Calculations on Sr9Cd4Bi9 in Pbam, #55 with HISS yield a calculated Eg of 0.0 eV.